Calculated properties

| Crystal | Symmetry | System | Method | 50% thermal conductivity accumulation frequency [1/cm] | 90% thermal conductivity accumulation frequency [1/cm] |
|---|---|---|---|---|---|
| CaO5Sn2 | Cmcm | at 600 K | DFT (r2SCAN) | 71 | 388 |
| La2LiO6V | P-1 | at 600 K | DFT (r2SCAN) | 63 | 372 |
| CrNO | C2/m | at 300 K | DFT (r2SCAN) | 152 | 289 |
| ordered Mg0.8Zn0.2O | C2/m | at 300 K | DFT (r2SCAN) | 93 | 381 |
| GaHo3O6 | Cmc21 | at 600 K | DFT (r2SCAN) | 55 | 153 |
| Zn3CoAl8O16 | P-4m2 | at 300 K | r2SCAN+U | 99 | 310 |
| F5OV2 | P1 | at 600 K | r2SCAN+U | 86 | 288 |
| Zn5Te4S | Imm2 | at 300 K | r2SCAN+rVV10 | 33 | 66 |
| Cs2Li2O4Ti | P-1 | at 300 K | DFT (r2SCAN) | 34 | 190 |
| FeMg2O6Sb | R3 | at 300 K | r2SCAN+U | 81 | 161 |
| Mg2S3Sr | P-3m1 | at 600 K | DFT (r2SCAN) | 88 | 228 |
| CuO6Se2Sr | C2/c | at 300 K | DFT (r2SCAN) | 51 | 180 |
| Pd2V | Immm | at 600 K | DFT (r2SCAN) | 94 | 174 |
| Cl9Nb3Rb2 | C2/m | at 300 K | r2SCAN+rVV10 | 20 | 71 |
| Ge3Mo5 | I4/mcm | at 300 K | DFT (r2SCAN) | 82 | 191 |
| B8O | Pm | at 600 K | DFT (r2SCAN) | 171 | 374 |